Q: What does PET-MAD-S 1.6 (machine-learned potential) give for the (11-20) surface of TaMoC2 (P-6m2) (8.9 Å film)?
A: The specific surface energy is 3.25 J/m2.

Q: What does DFT (PBEsol) give for a (11-20)-oriented Tl3Br2I surface (P-6m2) (6.8-Å-thick slab)?
A: The specific surface energy is 0.15 J/m2.

Q: What does PBE+D4 give for a (010)-oriented Ca2GaSb surface (Amm2) (6.9-Å-thick slab) (remark: doubtful: it includes the strain energy of another functional's geometry)?
A: The specific surface energy is 0.85 J/m2.

Task: estimate the WC result for a (010)-oriented Pt2GeSi surface (Pmc21) (12.1-Å-thick slab) (remark: doubtful: it includes the strain energy of another functional's geometry).
Answer: specific surface energy 1.90 J/m2

Q: What does DFT (PBEsol) give for the (0001) surface of hexagonal Gd2O3 (P-3m1) (11.7 Å film)?
A: The specific surface energy is 0.86 J/m2.

Task: estimate the PET-OMat-S (machine-learned potential) result for a (100)-oriented NaAu2CdGe2 surface (Imm2) (4.3-Å-thick slab).
Answer: specific surface energy 0.46 J/m2

Q: What does DFT (PBE) give for the (110) surface of TaAl (P4/mmm) (6.0 Å film) (remark: doubtful: it includes the strain energy of another functional's geometry)?
A: The specific surface energy is 2.06 J/m2.

Q: What does rev-vdW-DF2 give for a (0001)-oriented Li2AgGe surface (R-3m) (14.4-Å-thick slab) (remark: doubtful: it includes the strain energy of another functional's geometry)?
A: The specific surface energy is 0.67 J/m2.

Task: estimate the DFT (r2SCAN) result for a (11-20)-oriented 6R-calcium disilicide surface (R-3m) (3.8-Å-thick slab) (remark: doubtful: it includes the strain energy of another functional's geometry).
Answer: specific surface energy 0.92 J/m2

Q: What does AM05 give for a (11-20)-oriented HfZr surface (P-6m2) (6.3-Å-thick slab)?
A: The specific surface energy is 2.07 J/m2.

Q: What does DFT (r2SCAN) give for a (110)-oriented Ti2ZnSn surface (Pmmm) (9.5-Å-thick slab)?
A: The specific surface energy is 1.32 J/m2.

Task: estimate the SCAN result for a (100)-oriented In3PAs2 surface (C2) (18.9-Å-thick slab) (remark: doubtful: it includes the strain energy of another functional's geometry).
Answer: specific surface energy 0.63 J/m2